Simulation summary

Compound, Symmetry, System, Theory, Remark, Result
MgTiCu4In2, No. 123, -, GGA-PBEsol, -, electronic DOS in a window of about ±0.4 eV centered on the Fermi energy 0.354 states/eV per atom
RhCu2Al4, No. 65, -, r²SCAN, -, electronic DOS in a window of about ±0.4 eV centered on the Fermi energy 0.215 states/eV per atom
Ca3Cu4, No. 148, -, HSE06, -, electronic DOS in a window of about ±0.4 eV centered on the Fermi energy 0.381 states/eV per atom
Zr6NO, No. 148, "sulfur substituting for nitrogen, 1 out of 4", r²SCAN, -, electronic DOS in a window of about ±0.4 eV centered on the Fermi energy 0.585 states/eV per atom
rock salt titanium(IV) carbide, No. 225, "rhenium substituting for titanium, Re doping level: 3.7%", mBEEF, -, electronic DOS in a window of about ±0.4 eV centered on the Fermi energy 0.190 states/eV per atom
ScNbSi, No. 129, "neutral niobium-on-scandium antisite, 24 atoms per supercell", r²SCAN, "doubtful: the average over energy may be far from the value at the Fermi level itself, and can even change the other way", electronic DOS in a window of about ±0.4 eV centered on the Fermi energy 0.672 states/eV per atom
Ag3AsSe4, No. 215, "germanium substituting for arsenic, 1 out of 4", r²SCAN+SOC, -, electronic DOS in a window of about ±0.4 eV centered on the Fermi energy 0.426 states/eV per atom
MoN (molybdenum mononitride), No. 156, -, optPBE-vdW, -, electronic DOS in a window of about ±0.4 eV centered on the Fermi energy 0.575 states/eV per atom
Nb3Au, P4/mmm, -, HSE06, -, electronic DOS in a window of about ±0.4 eV centered on the Fermi energy 0.744 states/eV per atom
TiMo2Se6, No. 156, "tellurium substituting for selenium (site 6 of 6), 1 out of 24", optB88-vdW, -, electronic DOS in a window of about ±0.4 eV centered on the Fermi energy 0.222 states/eV per atom
6R-tantalum(IV) selenide, -, -, r²SCAN, -, electronic DOS in a window of about ±0.4 eV centered on the Fermi energy 0.529 states/eV per atom
Y4Ni3Bi8, No. 115, "neutral interstitial nickel, 30 atoms per supercell", r²SCAN, -, electronic DOS in a window of about ±0.4 eV centered on the Fermi energy 0.547 states/eV per atom
Ti6GaSn2, No. 157, -, optB88-vdW, -, electronic DOS in a window of about ±0.4 eV centered on the Fermi energy 1.041 states/eV per atom
Ag4Cu3, No. 107, "neutral vacant copper site (site 2 of 3), 35 atoms per supercell", HSE06, -, electronic DOS in a window of about ±0.4 eV centered on the Fermi energy 0.236 states/eV per atom
Sc4SiTe3, No. 139, "nickel substituting for silicon, 1 out of 4", r²SCAN, -, electronic DOS in a window of about ±0.4 eV centered on the Fermi energy 0.425 states/eV per atom
Ru9Ir5, No. 156, "copper substituting for iridium (site 2 of 5), Cu doping level: 6.67%", HSE12s, -, electronic DOS in a window of about ±0.4 eV centered on the Fermi energy 0.701 states/eV per atom
Hf3ZrC2N2, No. 160, -, HSE06, -, electronic DOS in a window of about ±0.4 eV centered on the Fermi energy 0.190 states/eV per atom
NiAs-type palladium monotelluride, -, "zirconium substituting for palladium, 1 out of 16", optB88-vdW, -, electronic DOS in a window of about ±0.4 eV centered on the Fermi energy 0.568 states/eV per atom
InTe, Fm-3m, "Zn substituting for In, 1 in 16", r²SCAN, -, electronic DOS in a window of about ±0.4 eV centered on the Fermi energy 0.403 states/eV per atom
Zr2Ti4MoN7, No. 12, -, LDA, -, electronic DOS in a window of about ±0.4 eV centered on the Fermi energy 0.437 states/eV per atom
Sc8SnSb5, No. 82, -, r²SCAN+rVV10+SOC, -, electronic DOS in a window of about ±0.4 eV centered on the Fermi energy 0.921 states/eV per atom
Ag3Al5, No. 1, "neutral vacant aluminum site (site 3 of 5), 32 atoms per supercell", HSE12s, doubtful, electronic DOS in a window of about ±0.4 eV centered on the Fermi energy 0.302 states/eV per atom
YZr3Al8, No. 156, "neutral zirconium-on-aluminum antisite (site 1 of 4), 36 atoms per supercell", TM, -, electronic DOS in a window of about ±0.4 eV centered on the Fermi energy 0.491 states/eV per atom
CoNi2Cu2Al5, No. 99, "indium substituting for aluminum (next to 6 Al, 4 Co and 4 Cu), 1 out of 20", r²SCAN, -, electronic DOS in a window of about ±0.4 eV centered on the Fermi energy 0.309 states/eV per atom; spin polarization near EF -1.62 %; maximum local spin moment 0.839 μB
MgWRh6, No. 123, -, rev-vdW-DF2, -, electronic DOS in a window of about ±0.4 eV centered on the Fermi energy 0.847 states/eV per atom
Y2Pt4InGa, No. 164, -, r²SCAN, -, electronic DOS in a window of about ±0.4 eV centered on the Fermi energy 0.465 states/eV per atom
Y4SiSe3, No. 139, "neutral silicon-on-selenium antisite (site 2 of 2), 32 atoms per supercell", HSE06, -, electronic DOS in a window of about ±0.4 eV centered on the Fermi energy 0.251 states/eV per atom
TaRuNi4, F-43m, "neutral Ni vacancy, 24-atom cell", GGA-PBEsol, -, electronic DOS in a window of about ±0.4 eV centered on the Fermi energy 1.395 states/eV per atom; spin polarization near EF -7.71 %; total spin moment ms of the cell 2.738 μB; maximum local spin moment 0.204 μB
Zr4FeCo, No. 97, "neutral vacant zirconium site, 24 atoms per supercell", BEEF-vdW, -, electronic DOS in a window of about ±0.4 eV centered on the Fermi energy 1.134 states/eV per atom
Ti2CdC, No. 194, -, r²SCAN+rVV10, -, electronic DOS in a window of about ±0.4 eV centered on the Fermi energy 0.597 states/eV per atom
cubic perovskite BaNbO3, Pm-3m, "Ge substituting for Nb, 25% Ge", HSE06, -, electronic DOS in a window of about ±0.4 eV centered on the Fermi energy 0.263 states/eV per atom
W2Mo2P5As3, No. 8, "neutral molybdenum-on-tungsten antisite (next to 3 As and 4 P), 36 atoms per supercell", GGA-PBEsol, -, electronic DOS in a window of about ±0.4 eV centered on the Fermi energy 0.217 states/eV per atom